DFT results

formula & case & theory & remark & result \\
\hline
gaseous GeCl3(NEt2)⁻ & doublet, anion of: trichloro(diethylamino)germane & ωB97X-D3(BJ) & - & min. Ge-Cl distance (centre to ligand) 2.258 Å; maximum Ge–Cl distance (central atom to ligand) 2.375 Å; d(Ge–N) 1.847 Å; Cl-Ge-Cl bond angle (min.) 99 deg; largest chlorine–germanium–chlorine bond angle 149 deg; minimum Cl-Ge-N angle 98 deg \\
gaseous GeCl2(NHMe2)⁻ & doublet, in loosely held pieces, anion of: dichloro(dimethylamine)germanium & ωB97X-D3(BJ) & - & minimum Ge-Cl distance 2.308 Å; d(Ge–N) 2.069 Å \\
gaseous GeCl4(py) & py: pyridine & PBE0-D3(BJ) & - & closest Ge-Cl separation between the central atom and its ligands 2.149 Å; maximum centre–ligand Ge–Cl bond distance 2.181 Å; distance from the central Ge to the ligand N atom 2.376 Å; central Ge atomic charge from intrinsic atomic orbitals 1.01 e; central-atom Ge charge from Bader charge analysis 2.00 e \\
gaseous GeCl2(OiPr)⁺ & singlet, cation of: dichloro(isopropoxo)germanium & ωB97X-D3(BJ) & the ion is at best metastable & min. Ge-Cl distance (centre to ligand) 2.042 Å; maximum Ge–Cl distance (central atom to ligand) 2.052 Å; d(Ge–O) 1.680 Å; Cl–Ge–Cl angle 118 deg; minimum Cl-Ge-O angle 116 deg; widest Cl–Ge–O angle 127 deg \\